crystal & space group & case & functional & result & measured \\
\hline
ordered Cd0.5Hg0.5Br2 & No. 115 & S-on-Br substitution (next to 2 Hg), biaxial ε∥ = +0.75% on (001), doping level 1/16 & PBE+D3(BJ) & lattice parameter a 4.205 Å; c lattice constant 11.04 Å; mean dopant–neighbour distance over the 2 closest atoms 2.446 Å; volume change per atom -1.973 % & - \\
stannite CuZn2GaSe4 & No. 121 & - & DFT-PBEsol & lattice parameter a 5.614 Å; c lattice constant 11.18 Å & - \\
ordered Ga0.5Al0.5P & No. 26 & Mg-on-Al substitution, 1 out of 8 & DFT-PBE & lattice parameter a 3.885 Å; b 6.750 Å; c lattice constant 6.429 Å; mean dopant–neighbour distance over the 4 closest atoms 2.498 Å; volume change per atom 1.011 % & - \\
t-HfO2 & - & (001) biaxial strain, ε∥ = +0.5% & DFT-PBEsol & lattice parameter a 3.570 Å; c lattice constant 5.120 Å & - \\
AlB2-type YB2 & No. 191 & Sc-on-Y substitution, 1 out of 8 & DFT (r2SCAN) & lattice parameter a 3.281 Å; c lattice constant 3.830 Å; mean dopant–neighbour distance over the 12 closest atoms 2.656 Å; volume change per atom -2.009 % & - \\
trigonal Se & - & - & PBE+D3(BJ) & lattice parameter a 4.040 Å; c lattice constant 5.135 Å & a = 4.36, c = 4.95 Å (gray, 298 K) \\
spinel CdAl2Se4 & - & As-on-Se substitution, 12.5% As substitution & DFT-PBEsol & lattice parameter a 10.83 Å; mean dopant–neighbour distance over the 4 closest atoms 2.540 Å; volume change per atom 0.290 % & - \\
hexagonal La2O2S & No. 164 & - & DFT (r2SCAN) & lattice parameter a 4.054 Å; c lattice constant 6.955 Å; crystallographic density Dx 5.734 g cm⁻³; nearest-neighbor distance averaged over all atoms 2.541 Å; separation of the closest pair of atoms 2.415 Å & a = 4.04 Å (hexagonal), density 5.77 g/cm³ \\
GaAl3As4 & P1 & - & DFT-PBEsol & lattice parameter a 4.018 Å; b 6.949 Å; c lattice constant 6.953 Å & - \\
InGa3Al2As6 & No. 156 & - & DFT-PBE & lattice parameter a 4.119 Å; c lattice constant 20.17 Å & - \\
HfTaS2Se2 & No. 6 & - & PBE+D3(BJ) & lattice parameter a 5.922 Å; b 3.503 Å; c lattice constant 6.095 Å; crystallographic density Dx 7.637 g cm⁻³; nearest-neighbor distance averaged over all atoms 2.527 Å; conventional-cell β 90.16 degrees & - \\
InAl3N3As & No. 156 & +3% biaxial strain in the (0001) plane, indexed on the ordered cell & DFT-PBEsol & lattice parameter a 3.481 Å; c lattice constant 11.25 Å & - \\
In2ScAlN4 & No. 6 & O-on-N substitution (next to 3 In and 1 Sc), 25% O substitution & DFT-PBEsol & lattice parameter a 5.944 Å; b 3.377 Å; c lattice constant 5.896 Å; mean dopant–neighbour distance over the 4 closest atoms 2.147 Å; volume change per atom 1.722 % & - \\
In2Ga2SSe3 & No. 156 & - & PBE+D3(BJ) & lattice parameter a 3.853 Å; c lattice constant 16.23 Å & - \\
ordered Ga0.625Al0.375Se & No. 156 & - & PBE+D3(BJ) & lattice parameter a 3.762 Å; c lattice constant 32.12 Å & - \\
InSbTe3 & No. 12 & - & PBE+D3(BJ) & lattice parameter a 19.83 Å; b 4.290 Å; c lattice constant 7.309 Å; crystallographic density Dx 6.678 g cm⁻³; nearest-neighbor distance averaged over all atoms 2.975 Å; conventional-cell β 97.88 degrees & - \\